With DFT (r2SCAN), we obtain for Ge substitution for Al at the (101)[010] symmetric tilt GB in CuAl2 (θ phase) (substituting for Al 3.5 Å from the boundary plane, one solute atom per 0.92 nm²) (remark: not checked against measurements; a lower structure of the clean boundary exists) a segregation energy from a substitutional site in bulk CuAl2 (negative if bound) of -0.05 eV.